Calculated properties

Q: What does rev-vdW-DF2//r²SCAN+rVV10 give for the reaction O-H* + HfCl4 → O-HfCl3* + HCl at a full inhibitor layer of bis(dimethylamino)dimethylsilane (bound by SiMe2(NMe2)2 + H* → SiC4H12N* + C2H7N; 0.7 per nm²) on methylated amorphous SiO2 (a model of SiOCH), with 2.8 Si-CH3 and 1.4 OH per nm² (1.45 nm² cell) (remark: not checked against measurements; one patch of a glass that a learned potential made; the slab may have a lower form)?
A: The transition-state energy relative to the separated reactants is 0.29 eV, the activation barrier relative to the adsorbed state is 0.71 eV, the E$_{TS}$(inhibited) − E$_{TS}$(uninhibited), each at its best site is 0.50 eV, the ΔE$_{rxn}$ (separated reactants → adsorbed products) is 0.02 eV and the reaction energy including product desorption, relative to the separated reactants is 0.33 eV.